Calculated properties

## amorphous In-Zn oxide (In:Zn = 1:3), O atom (bonded to 1 In and 2 Zn; to 1 In and 3 Zn without the defect; 2.67 Å from the defect) at interstitial H (charge +1; as a hydroxyl; nearest metals Zn at 2.4 Å, Zn at 2.4 Å, Zn at 2.5 Å, Zn at 2.5 Å and In at 3.0 Å)
r²SCAN results
remark: not checked against measurements; a learned potential made the glass; includes a lasting rearrangement of the glass; without the cell's charged background, about 0.2 eV higher per unit of positive charge; with the core hole its sign may differ
initial-state contribution to the O 1s binding energy shift from the average over O atoms in the defect-free film: -0.66 eV
O 1s binding energy shift in the initial-state approximation, relative to the same atom without the defect: -0.62 eV

## Ti at the Σ5 (310)[001] symmetric tilt grain boundary in bcc W, substituting for W, 6.3 solute atoms per nm²
r2SCAN + Landauer transport results
remark: this method missed its lab check on pure metals' clean boundaries; the solute hardly binds there; the solute's site lies off the boundary plane; may not be converged
increase in resistance-area product over the clean boundary: 0.5 fΩ m²
specific resistance: 1.63 fΩ m²
mean probability of electron backscattering at the interface: 58.7 %
ballistic Landauer conductance per unit area: 0.3592 ×10¹⁵ S/m²